Simulation summary

amorphous multicomponent oxide with In, Ga and Zn cations in a mole ratio of 1:1:2, O atom (bonded to 1 In, 1 Ga and 2 Zn; 3.12 Å from the defect) at interstitial H (charge +1; as a hydroxyl; nearest metals Zn at 2.6 Å, In at 2.6 Å, In at 2.8 Å, Zn at 2.8 Å and Ga at 3.0 Å) / DFT (r2SCAN) (remark: such values missed their lab check; a learned potential made the glass) / ¹⁷O QCC (C_Q) 2.11 MHz / asymmetry parameter of the nuclear quadrupole interaction 0.76
amorphous In-Ga-Zn oxide (In:Ga:Zn = 2:2:1), O atom (bonded to 1 In, 2 Ga and 1 Zn; 3.81 Å from the defect) at interstitial H (charge -1; as H on metal; nearest metals In at 1.8 Å, In at 2.0 Å, Ga at 2.8 Å, In at 3.1 Å and Zn at 3.2 Å) / HSE06 on r²SCAN geometries (remark: such values missed their lab check; a learned potential made the glass; usually not the lowest form at this charge) / ¹⁷O QCC (C_Q) 4.01 MHz
amorphous gallium zinc oxide with an atomic Ga:Zn ratio of 1:1, O atom (bonded to 2 Ga and 1 Zn at 1.81 to 1.91 Å), melt-quench model no. 1, without defects / LAK on r²SCAN geometries (remark: such values missed their lab check; a learned potential made the glass) / ¹⁷O QCC (C_Q) 5.32 MHz
a-InGaZnO4 cooled at a rate of 270 × 10¹² K/s, O atom (bonded to 3 In and 1 Zn; 3.21 Å from the defect) at interstitial H (charge +1; as a hydroxyl; nearest metals In at 2.6 Å, In at 2.7 Å, In at 2.8 Å, Ga at 2.8 Å and Zn at 2.9 Å) / HSE06 on r²SCAN geometries (remark: such values missed their lab check; a learned potential made the glass; includes a lasting rearrangement of the glass) / ¹⁷O QCC (C_Q) 2.60 MHz
amorphous In-Ga-Zn oxide (In:Ga:Zn = 2:3:1), O atom (bonded to 2 Ga and 1 Zn; 3.06 Å from the defect) at an O vacancy holding one H (charge -1; as H on metal; the missing O was bonded to 1 In, 2 Ga and 1 Zn; nearest metals Zn at 1.5 Å, Ga at 1.8 Å, Ga at 2.1 Å, Zn at 2.6 Å and In at 3.6 Å) / HSE06 on r²SCAN geometries (remark: such values missed their lab check; a learned potential made the glass; metals trap two of the electrons, and in HSE06 such forms are almost never as stable as charge +1) / ¹⁷O QCC (C_Q) 5.33 MHz
a-Ga2O3, O atom (bonded to 3 Ga; 3.31 Å from the defect) at an O vacancy holding one H (charge -1; as H on metal; the missing O was bonded to 3 Ga; nearest metals Ga at 1.8 Å, Ga at 1.9 Å, Ga at 2.4 Å, Ga at 3.3 Å and Ga at 3.6 Å) / DFT (r2SCAN) (remark: such values missed their lab check; a learned potential made the glass; metals trap two of the electrons, and in HSE06 such forms are almost never as stable as charge +1) / ¹⁷O QCC (C_Q) 5.54 MHz / asymmetry parameter of the nuclear quadrupole interaction 0.28
amorphous Ga-Zn oxide (Ga:Zn = 5:1), O atom (bonded to 3 Ga; 3.70 Å from the defect) at an O vacancy holding two H (charge 0; as two H on metals; the missing O was bonded to 2 Ga and 2 Zn; nearest metals Zn at 1.8 Å, Ga at 2.0 Å, Ga at 2.1 Å, Zn at 2.3 Å and Ga at 3.3 Å) / LAK on r²SCAN geometries (remark: such values missed their lab check; a learned potential made the glass; the sign means little, as η is near 1) / ¹⁷O QCC (C_Q) 5.32 MHz
amorphous multicomponent oxide with In, Ga and Zn cations in a mole ratio of 5:1:3, O atom (bonded to 2 In and 2 Zn; 3.21 Å from the defect) at an O vacancy (charge +2; the missing O was bonded to 3 In; nearest metals In at 2.1 Å, In at 2.4 Å, In at 2.5 Å, Ga at 3.1 Å and Zn at 3.5 Å) / HSE06 on r²SCAN geometries (remark: such values missed their lab check; a learned potential made the glass) / ¹⁷O QCC (C_Q) -2.76 MHz
amorphous multicomponent oxide with In, Ga and Zn cations in a mole ratio of 1:1:4, O atom (bonded to 1 In and 3 Zn; 3.79 Å from the defect) at interstitial H (charge -1; as a hydroxyl; nearest metals Zn at 2.2 Å, Zn at 2.7 Å, In at 2.7 Å, Zn at 2.7 Å and Zn at 2.8 Å) / DFT (r2SCAN) (remark: such values missed their lab check; a learned potential made the glass; it may ionize in a larger cell; metals trap two of the electrons, and in HSE06 such forms are almost never as stable as charge +1; the sign means little, as η is near 1) / ¹⁷O QCC (C_Q) 1.78 MHz / asymmetry parameter of the nuclear quadrupole interaction 0.92
amorphous multicomponent oxide with In, Ga and Zn cations in a mole ratio of 2:1:3, O atom (bonded to 1 In and 3 Zn; 3.16 Å from the defect) at an O vacancy (charge +2; the missing O was bonded to 1 In, 1 Ga and 2 Zn; nearest metals Zn at 1.8 Å, In at 2.1 Å, Zn at 2.5 Å, Ga at 2.7 Å and Zn at 3.1 Å) / HSE06 on r²SCAN geometries (remark: such values missed their lab check; a learned potential made the glass; includes a lasting rearrangement of the glass) / ¹⁷O QCC (C_Q) 3.07 MHz
amorphous multicomponent oxide with In, Ga and Zn cations in a mole ratio of 2:1:1, O atom (bonded to 2 In and 1 Zn at 1.92 to 2.11 Å), melt-quench model no. 4, without defects / LAK on r²SCAN geometries (remark: such values missed their lab check; a learned potential made the glass) / ¹⁷O QCC (C_Q) 3.77 MHz
amorphous indium gallium oxide with an atomic In:Ga ratio of 2:1, O atom (bonded to 2 In and 2 Ga; to 2 In and 1 Ga without the defect; 3.65 Å from the defect) at an O vacancy (charge +2; the missing O was bonded to 1 In and 2 Ga; nearest metals Ga at 2.3 Å, Ga at 2.4 Å, In at 2.4 Å, Ga at 3.1 Å and Ga at 3.1 Å) / HSE06 on r²SCAN geometries (remark: such values missed their lab check; a learned potential made the glass; the structure isn't a minimum in HSE06; includes a lasting rearrangement of the glass) / ¹⁷O QCC (C_Q) 3.92 MHz